DFT results

crystal, space group, system, method, remark, result, experiment
inverse perovskite PbBa3O, -, -, "r2SCAN+rVV10, with independent particles", -, film extinction coefficient at 248 nm 1.85; 248 nm refractive index (RI) of the film 1.19, -
SnAg7, Fm-3m, -, r2SCAN+rVV10, -, V/N 17.6 A^3/atom, -
Ir5TiSc2B2, P4/mbm, (111)-oriented surface, r2SCAN meta-GGA, -, γ_surf 2.52 J m-2, -
AuY2Se, R-3m, temperature: 300, r2SCAN meta-GGA, -, "four-phonon contribution to the total scattering rate of heat-carrying phonons at room temperature (BTE, r2SCAN) 7.0 %; Λ at κ_cum/κ_L = 0.5 (r2SCAN phonon BTE, 300 K) 29.8 nm", -
TiHf2O6, C2/c, -, r2SCAN meta-GGA, -, net spin moment 0.00 μB per atom, -
Hf4CO, P21/c, (100) surface, r2SCAN+rVV10, -, vacuum work function 3.76 eV, -
NaGaGe2O6, C2/c, -, r2SCAN meta-GGA, -, largest principal value of the r2SCAN BTE lattice thermal conductivity tensor at room temperature 4.68 W/m-K, -
Ca5As4P4, C2/m, -, r2SCAN meta-GGA, -, "r2SCAN electron-phonon coupling constant λ at a doping of 0.05 holes per atom 0.551; logarithmic average frequency of the Eliashberg function α²F(ω) from r2SCAN with 0.05 doped holes per atom 18.5 meV; superconducting critical temperature T_c at a hole doping of 0.05 per atom (anisotropic theory, r2SCAN) 3.7 K; superconducting critical temperature T_c at a hole concentration of 0.05 per atom in r2SCAN 3.3 K", -
YCa4Se5, I4/mmm, -, r2SCAN meta-GGA, -, V/N 25.4 A^3/atom, -
YSb3Te6, P2_1/m, -, r2SCAN+D4, -, shear modulus 11 GPa; modulus of elasticity in tension 30 GPa, -
1T-rhodium ditelluride, -, -, r2SCAN meta-GGA, -, energy width of the hyperbolic regime 0.00 eV; chroma C* 1; L* 80; a* value -1; b* component in CIE L*a*b* color space 0.0; minimum plasma energy over polarizations 4.39 eV, -
UCo2Ga, P21/m, -, r2SCAN meta-GGA, -, net spin moment 0.00 μB per atom, -
geikielite (magnesium titanate), -, -, the Bethe-Salpeter equation for an X-ray absorption spectrum (on r2SCAN's bands), -, X-ray absorption cross section at the first maximum of the oxygen K edge from the Bethe–Salpeter equation 1.57 Mb, -
Ag2GeS3, Cmc2_1, (310)-oriented surface, r2SCAN+rVV10, perhaps lowered by a distortion, γ_surf 0.45 J m-2, -
Ta2Co, I4/mcm, "(310) surface, no spin", r2SCAN meta-GGA, -, γ_surf 3.03 J m-2, -
GePN3, P2_1, -, HSE06 hybrid DFT, -, "maximum directional lattice thermal conductivity κ_lat at room temperature (BTE with HSE06 force constants) 65.77 W/m-K; Δκ_L/κ_L from natural to isotopically pure composition (HSE06, 300 K) 5.5 %", -
Pd13Te2, P-1, (-211)-oriented surface, r2SCAN meta-GGA, -, vacuum work function 4.96 eV, -
chalcopyrite copper indium diselenide, I-42d, temperature: 300, HSE06 hybrid DFT, -, BTE-predicted c-direction phonon thermal conductivity κ_ph at room temperature in HSE06 7.27 W/m-K, thermal conductivity 3.7 W/(m K) (298 K)
tetragonal CsN3, I4/mcm, -, Boltzmann equation in the hybrid HSE06, -, average phonon linewidth as a percentage of frequency at room temperature from a BTE calculation at the HSE06 level 50.84 %, -
In2Ir2Mg3, R-3m, -, r2SCAN meta-GGA, -, formation enthalpy -0.37 eV per atom, -
DyCu6O8Cl, Fm-3m, -, HSE06 hybrid DFT, 4f levels left out, calculated bandgap 0.00 eV, -
Al2SiTe, I-42d, -, phonons at Γ and the response to a field (r2SCAN+rVV10), -, static dielectric constant ε_s (AMSET input) 11.9; effective polar-mode energy E_po 38 meV, -
Cd2MgTe3, Imm2, -, DD-RSH-CAM with spin-orbit coupling, -, calculated DD-RSH-CAM E_g(min. direct) − E_g(fundamental) 0.00 eV, -
Cu2YGe2, I4/mmm, -, DFT (PBEsol), -, net spin moment 0.00 μB per atom, -
Ta4N5, I4/m, -, r2SCAN meta-GGA, -, relative spread of the superconducting gap Δ_k across the Fermi surface in r2SCAN 77 %; clean-limit coherence length (r2SCAN) 35 nm; clean-limit London penetration depth (r2SCAN) 58 nm; r2SCAN-calculated λ × mean-squared phonon energy 845 meV²; ω_log (r2SCAN) 9.6 meV, -
Cd4ZnS5, Cmc21, carriers: holes, HSE06 hybrid DFT, -, HSE06 hole effective mass along the lightest direction 1.03 m_0; HSE06 hole effective mass along the heaviest direction 1.45 m_0; assured DOS mass m_d* for holes from HSE06 1.29 m_0; valence-band N_v*K* at the HSE06 level 1.1; assured valence-band Fermi surface complexity factor N_v*K* from HSE06 1.1; smallest HSE06-calculated vertical energy distance from the hole band to the next band near the VB edge 0.02 eV, -
In2SrP2, P6_3/mmc, -, HSE06 hybrid DFT, without LO-TO splitting, highest-frequency Γ mode without LO–TO splitting 287 cm⁻¹, -
V3SrO8, C2/m, -, r2SCAN+U, the magnetic order is undecided, "largest local moment 0.77 μB; magnetisation μ_0M 0.07 T; lowest energy among non-FM spin configurations, referenced to FM 0.0 meV per magnetic atom", -
NiPd2Te2, Ibam, -, DFT (PBEsol), -, shear modulus 32 GPa; modulus of elasticity in tension 88 GPa, -
Zn2BaSb2, Pnma, (001)-oriented surface, r2SCAN meta-GGA, -, γ_surf 0.51 J m-2, -
ordered Mg0.25Zn0.75Te, P-43m, -, r2SCAN meta-GGA, -, ρ 5.08 g/cc; formation energy with respect to competing phases 16 meV/atom; cohesive energy (E_coh) 2.58 eV per atom, -
ordered Hg0.25Zn0.75Se, Pmn2_1, -, HSEsol, -, net spin moment 0.00 μB per atom, -